Task: estimate the r2SCAN+SOC result for Mo2Ru3RhSi2 (I4mm) (remark: doubtful: the cell and its end members may not have kept one structure).
Answer: energy of mixing from MoRu2Si and MoRh2Si in the P4/mmm structure -18.94 meV/atom